- Na2Li2HfS2O2 (C2/m): HSE06 calculated band gap E_g 2.86 eV
- FeNi₅Pt (Imm2, no. 44): PBEsol+DMFT calculated band gap E_g 0.00 eV
- Rb₂ZnCl₂Br₂ (I4/mmm, no. 139): SevenNet-l3i5 (machine-learned potential) Voigt–Reuss–Hill shear modulus 5.25 GPa, polycrystalline Young's modulus (Hill) 14.12 GPa, C11 25.72 GPa, C12 9.48 GPa, C13 9.68 GPa, C33 26.79 GPa
- In4BiS3 (I4/mmm): PET-MAD-S 1.6 (machine-learned potential) (remark: without LO-TO splitting) ω_max(Γ) 200 1/cm
- In₄Ga₂Te₃Se₃ (P3m1, no. 156), 8 GPa: HSE06+D3 calculated band gap E_g 0.80 eV
- CaLu₃Se₄ (Cmmm, no. 65), in the unit cell of CaLa₃Se₄: HSE06 calculated band gap E_g 0.00 eV
- Ga₃AlTeSe₃ (P3m1, no. 156), 4 GPa: r2SCAN+D3(BJ) CBM effective mass 0.40 m₀
- LiSc2Ni (P4/mmm): MACE-MPA-0 (machine-learned potential) lowest zone-centre optic mode frequency (negative when imaginary) 100.6 1/cm
- beta-PdCu: mBEEF DOS near E_F (about ±0.2 eV) 0.916 states/eV per atom, average v_F 3.176 10⁵ m/s
- RuCoNiCu₂Al₅ (Amm2, no. 38), uniaxial strain ∥ [001]: -1.2%: HSE06 calculated band gap E_g 0.00 eV
- gold trichloride (P2₁/c, no. 14), 8 GPa: evGW0@PBEsol calculated smallest valence-to-conduction band gap at the same k-point 2.398 eV
- Nb₄W₂AgCu (R3̄m, no. 166): HISS atomic volume 16.6 A^3/atom